When C₆H₆N₂O₂Te (P-1) (at 1 GPa) is calculated with r2SCAN+D4+SOC, the volume is 10.7 Å³ per atom.